Simulation summary

[DFT (r2SCAN)] Sn3Zr5P in P6_3/mcm, No. 193, (10-10) surface: specific surface energy = 1.58 J/m²
[DFT (r2SCAN)] Ru2Ge in Pnma, No. 62, (010) surface: specific surface energy = 2.02 J/m²